First-principles data

Calculations on a slab cut parallel to the (11-20) plane of Co3Cu (~7 Å thick ({110} of the parent cubic lattice), outermost Cu replaced by Ag) with AM05 yield a density of states within about 0.2 eV of the Fermi level of 1.030 states/eV per atom, a spin polarisation near the Fermi level of -68.91 % and a largest spin moment on one atom of 1.819 μB.
Calculations on monoclinic PtZn4Co4 (Cm, no. 8) with r2SCAN (remark: doubtful: it includes the strain energy of another functional's geometry) yield an energy of mixing from PtZn8 and PtCo8 in the I4/mmm structure of 55.66 meV/atom.
With r²SCAN+rVV10, we obtain for tetragonal TiTaCo2Al4 (P4mm, no. 99) a density of states within about 0.4 eV of the Fermi level of 0.615 states/eV per atom.
Calculations on a (110)-oriented surface of tetragonal Ta8Sn (I4/mmm, no. 139) (film thickness 13.9 Å) with PBEsol yield a density of states within about 0.2 eV of the Fermi level of 1.077 states/eV per atom.
Calculations on the (100) surface of UPS (P4/nmm) (5.6 Å film) with r2SCAN yield a net magnetic moment of 0.78 μB/atom.
Calculations on Zr2Co12Si7 (P-6) with r2SCAN yield a lattice constant a of 8.968 Å and a lattice constant c of 7.113 Å.
With PBEsol, we obtain for a (100)-oriented surface of tetragonal Hf4RuRh3 (I4/mmm, no. 139) (film thickness 4.5 Å) a surface energy of 1.81 J/m2.
Calculations on a neutral Y vacancy (site 1 of 4) in Y4ScSe7 (Cm) (36-atom cell) with LDA yield a density of states within about 0.4 eV of the Fermi level of 0.062 states/eV per atom.
Calculations on the neutral Te_Se defect in a sheet of ordered InTe0.5Se0.5 (36 atoms per supercell) with r2SCAN (remark: doubtful) yield an ionization energy of 5.92 eV.
With r2SCAN, we obtain for the neutral Va_O defect (site 2 of 2) in rhombohedral Mg2PbMnO6 (R3, no. 146) (40 atoms per supercell) a net spin moment of the cell of 12 μB and a largest spin moment on one atom of 2.640 μB.
With r²SCAN+D4, we obtain for the (010) surface of Ba2BiSbO6 (C2/m) (6.0 Å film) an ionization energy of 5.32 eV.
Calculations on Ti2TaRu6Al3 (P-3m1) with vdW-DF2 (remark: doubtful: it includes the strain energy of another functional's geometry) yield a formation energy of -0.70 eV/atom.